| crystal | space group | case | functional | density of states within about 0.4 eV of the Fermi level [states/eV per atom] |
|---|---|---|---|---|
| Mo3S4Se4Ti | P3m1, #156 | Cl-on-S substitution (Cl_S) (site 1 of 4), on 1 of 16 sublattice sites | MVS | 0.243 |